crystal; symmetry; case; functional; remark; result
rearranged form of amorphous Si3N4 with NH2 and NH, after replacing 0.9 NH2 per nm² by Br; -; reaction NH2(surface) + 1/2 Br2(g) → Br(surface) + 1/2 N2(g) + H2(g), 1.16 nm² cell; RPBE//r²SCAN+rVV10; "not checked against measurements; its edge-sharing tetrahedra may be unusually reactive; one patch of a glass that a learned potential made"; mean energy of reaction for building up this coverage from zero -0.13 eV
Ru(tmm)(CO)3 adsorbed on Ru(0001) precovered with 1.9 tmm per nm²; -; 1.59 nm² cell, tmm: trimethylenemethane; rev-vdW-DF2; this method missed its lab check on clean surfaces; adsorption energy ΔE_ads (exothermic negative) -3.20 eV
Ni5Ge3; C2/c, no. 15; structure relaxed with r2SCAN, axes chosen so that a > b > c; HSE06; -; resistivity-mean free path product ρλ in the constant-λ approximation (from the orientationally averaged conductivity) 14.4 ×10⁻¹⁶ Ω m²
Ge-doped m-ZrO2 (P21/c), 18.8 cat% Ge; -; fully relaxed Zr26Ge6O64 supercell, one special quasi-random structure; r²SCAN+rVV10; "not checked against measurements; the monoclinic phase is strongly distorted"; "bulk modulus (Voigt–Reuss–Hill average) 176 GPa; shear modulus (Voigt–Reuss–Hill average) 76 GPa"
gas-phase dissociation SnCp(OH) → Sn(OH) + Cp; -; -; ωB97M-V//ωB97X-D3(BJ); not checked against measurements; bond dissociation energy (BDE) at 0 K 2.64 eV
ZnInGaO4; R3m; Ta on Ga's site, ordered model, charge +2; PBEsol; its small supercell probably lowers the symmetry; "on-site spring constant k_min of tantalum in the most compliant direction 30.2 eV/Å²; Ta self-force constant in the principal direction of intermediate stiffness 44.2 eV/Å²; on-site force constant of Ta along the stiffest direction 44.3 eV/Å²"
In2O3 in the amorphous state; -; "O atom (bonded to 3 In; 3.05 Å from the defect) at interstitial H (charge -1; as a hydroxyl; nearest metals In at 2.7 Å, In at 2.8 Å, In at 2.9 Å, In at 3.0 Å and In at 3.1 Å)"; HSE06 on r²SCAN geometries; "such values missed their lab check; a learned potential made the glass; it may ionize in a larger cell; metals trap two of the electrons, and in HSE06 such forms are almost never as stable as charge +1"; ¹⁷O quadrupolar coupling constant C_Q 5.87 MHz
baddeleyite-type hafnium dioxide; -; Hf-site Ni, charge +2, spin 1, about C1 symmetry, nucleus: Ni with 6 O at 1.84 to 2.01 Å, part of the defect, 1.94 Å from the atom with the most spin; PBEsol on HSE06 geometries; "transition-metal guests' couplings missed their lab check; a lower, rearranged state exists; much of the isotropic part may be the PAW potential's error; the orbital term is left out, and may be large"; isotropic component of the nickel-61 hyperfine tensor 6.42 MHz
antipolar orthorhombic (Pbca) ZrO2 with Sn on 3.12% of the cation sites and uncompensated vacancies on 3.12% of the O sites; -; stress-free, one quasi-random Zr31SnO62 cell; HSE06 on r²SCAN+rVV10 geometries; not checked against measurements; "shift of the highest occupied level from its position in the polar Pca2_1 phase, using anion alignment 0.32 eV; CBM relative to the polar Pca21 phase's CBM, anion-aligned -0.04 eV"
gaseous Si(NCO)4; -; name: tetrakis(isocyanato)silane; ωB97M-V without VV10//ωB97X-D3(BJ); not checked against measurements; average static electronic dipole polarizability 15.8 Å3
amorphous oxide of In and Ga in the atomic ratio 1:1; -; "O atom (bonded to 3 Ga; 3.03 Å from the defect) at an O vacancy holding one H (charge -1; as H on metal; the missing O was bonded to 3 In and 1 Ga; nearest metals Ga at 1.7 Å, In at 1.8 Å, In at 2.5 Å, Ga at 3.6 Å and Ga at 3.7 Å)"; r²SCAN; "not checked against measurements; a learned potential made the glass; metals trap two of the electrons, and in HSE06 such forms are almost never as stable as charge +1; without the cell's charged background, about 0.2 eV higher per unit of positive charge; with the core hole its sign may differ"; "initial-state O 1s core-level binding energy shift relative to the O average in the defect-free film 0.43 eV; O 1s binding energy shift without final-state effects, relative to the same atom in the absence of the defect -0.42 eV"
Ru2Si; Pnma, no. 62; -; r²SCAN; not checked against measurements; "Si s contribution to the projected density of states at the Fermi level 1 %; Si-p fraction of the projected DOS at the Fermi energy 5 %; Si d-state weight in the summed PDOS at EF 1 %; Ru s contribution to the projected density of states at the Fermi level 2 %; Ru-p fraction of the projected DOS at the Fermi energy 2 %; Ru d-state weight in the summed PDOS at EF 89 %"